formula & system & theory & result \\
\hline
the gas-phase oxidative addition Rh(C2H4)(acac) + CH3CH2I → Rh(C2H4)(C2H5)(acac)I & acac: acetylacetonate & ωB97X-D3(BJ) & C-I distance (broken bond, in the product) 3.27 Å; C-I Mayer bond order (broken bond, in the product) 0.00; Rh-C distance (new bond in the product) 2.04 Å; Rh-C Mayer bond order (new bond in the product) 1.02; Rh-I distance (new bond in the product) 2.58 Å; Rh-I Mayer bond order (new bond in the product) 1.00 \\
gaseous CI⁻ & triplet, anion of: iodomethylidyne radical & ωB97X-D3(BJ) & C-I distance 2.234 Å \\
gas-phase abstraction reaction of SiH$_{2}$I$_{2}$ with CH$_{3}$ to give SiH$_{2}$I and CH$_{3}$I & - & ωB97X-D3(BJ) & C-I distance (new bond in the second product) 2.12 Å; C-I Mayer bond order (new bond in the second product) 1.05; Hirshfeld charge on the C in the second product -0.12 e \\
the reactant complex of the gas-phase oxidative addition Co(CO)3 + CH3CH2I → Co(C2H5)I(CO)3 & doublet & ωB97X-D3(BJ) & C-I distance (bond that the reaction breaks) 2.14 Å; C-I Mayer bond order (bond that the reaction breaks) 0.99; Co-C distance (bond that the reaction forms) 3.64 Å; Co-C Mayer bond order (bond that the reaction forms) 0.00; Co-I distance (bond that the reaction forms) 2.51 Å; Co-I Mayer bond order (bond that the reaction forms) 0.57 \\
reactant complex for gas-phase oxidative addition of CH3CH2I to PtCl2(CO) to give Pt(C2H5)Cl2I(CO) & spin-zero state & ωB97X-D3(BJ) & C-I distance (bond that the reaction breaks) 2.13 Å; C-I Mayer bond order (bond that the reaction breaks) 1.00; Pt-C distance (bond that the reaction forms) 3.78 Å; Pt-C Mayer bond order (bond that the reaction forms) 0.00; Pt-I distance (bond that the reaction forms) 2.60 Å; Pt-I Mayer bond order (bond that the reaction forms) 0.56 \\